DFT results

Calculations on an In atom (bonded to 6 O at 2.05 to 2.61 Å) in low-density amorphous InGaZnO₄ (5.24 g/cm³) (pristine, quenched model 8) with r²SCAN (remark: such values missed their lab check, which had only other elements; a learned potential made the glass) yield a ¹¹⁵In NMR quadrupolar coupling parameter C_Q of -210 MHz and an electric field gradient asymmetry parameter of 0.29.